Computed values

ωB97X-D3(BJ) predicts that the gas-phase silylation Rh(CH2CHCH2)(CO)2 + SiH4 → Rh(SiH3)(CO)2 + CH3CHCH2 has a reacting Rh-C bond length in reactant 1 of 2.17 angstrom, a Rh–C Mayer bond order in the first reactant (reacting bond) of 1.51, an atomic charge of Rh in the first reactant from Hirshfeld population analysis of 0.16 e, a d(H–Si) of the reacting bond in the second reactant of 1.48 angstrom and a Mayer bond order of the second reactant's reacting hydrogen–silicon bond of 0.96.

ωB97X-D3(BJ) predicts that the reactant complex of the gas-phase ligand exchange Rh(CH2CHCHCH2)Cp + AlCl3 → Rh(CH2CHCHCH2)Cl + AlCpCl2 (singlet) has a Rh–C separation for the bond that undergoes scission in the reaction of 2.19 angstrom, a MBO of the Rh–C bond that breaks in the reaction of 2.21, an Al–Cl separation for the bond that undergoes scission in the reaction of 2.14 angstrom, a MBO of the Al–Cl bond that breaks in the reaction of 1.06, a Rh–Cl separation for the bond created by the reaction of 3.72 angstrom and a Mayer bond order of the Rh–Cl bond formed in the reaction of 0.02.

ωB97X-D3(BJ) predicts that the gas-phase ligand exchange Rh(C2H4)2Cp + Al(CH3)3 → Rh(C2H4)2(CH3) + Al(CH3)2Cp has a Rh-C bond length in the first product (bond formed by the reaction) of 1.97 angstrom, a MBO of the newly formed Rh–C bond in product 1 of 1.10, a Hirshfeld charge of Rh in the first product of 0.35 e, an interatomic distance R(Al-C) of the newly created bond in the second product of 2.26 angstrom, a MBO of the newly formed Al–C bond in product 2 of 1.88 and a partial atomic charge of aluminum in the second product (Hirshfeld method) of 0.50 e.

ωB97X-D3(BJ) predicts that the gas-phase ligand exchange Rh(MeCp)(chd) + AlH3 → RhH(chd) + AlH2(MeCp) (chd: 1,3-cyclohexadiene) has a reacting Rh-C bond length in reactant 1 of 2.20 angstrom, a Rh–C Mayer bond order in the first reactant (reacting bond) of 1.85, an atomic charge of Rh in the first reactant from Hirshfeld population analysis of 0.33 e, a d(Al–H) of the reacting bond in the second reactant of 1.59 angstrom, a Mayer bond order of the second reactant's reacting aluminum–hydrogen bond of 0.95 and an aluminum partial charge in reactant 2 (Hirshfeld scheme) of 0.49 e.

ωB97X-D3(BJ) predicts that the saddle point for the gas-phase Rh(CH₂CHCH₂)(CO)₂ + HCOOH → Rh(HCOO)(CO)₂ + CH₃CHCH₂ protonolysis reaction (singlet path) has a breaking Rh–C bond length of 2.17 angstrom, a breaking-bond Rh-C MBO of 0.83, a breaking H–O bond length of 1.20 angstrom, a breaking-bond H-O MBO of 0.47, a forming Rh–O bond length of 2.12 angstrom and a Mayer bond order of the developing rhodium–oxygen bond of 0.33.

ωB97X-D3(BJ) gives the gas-phase protolysis Rh(C2H4)2Cp + HCl → Rh(C2H4)2Cl + CpH a reacting Rh-C bond length in reactant 1 of 2.20 angstrom, a Rh–C Mayer bond order in the first reactant (reacting bond) of 1.83, an atomic charge of Rh in the first reactant from Hirshfeld population analysis of 0.37 e, a d(H–Cl) of the reacting bond in the second reactant of 1.28 angstrom and a Mayer bond order of the second reactant's reacting hydrogen–chlorine bond of 0.99.

ωB97X-D3(BJ) gives the saddle point for the gas-phase Rh(CH₂CHCH₂)₃ + CH₃OH → Rh(CH₂CHCH₂)₂(CH₃O) + CH₃CHCH₂ protonolysis reaction (singlet path) a breaking Rh–C bond length of 2.30 angstrom, a breaking-bond Rh-C MBO of 0.71, a breaking H–O bond length of 1.27 angstrom, a breaking-bond H-O MBO of 0.36, a forming Rh–O bond length of 2.13 angstrom and a Mayer bond order of the developing rhodium–oxygen bond of 0.41.

ωB97X-D3(BJ) predicts that gaseous Rh(CO)(NH3) (name: ammine(carbonyl)rhodium) has a Rh–C interatomic distance of 1.837 angstrom, a Rh–N interatomic distance of 2.184 angstrom and a C–Rh–N interatomic angle of 180 degrees.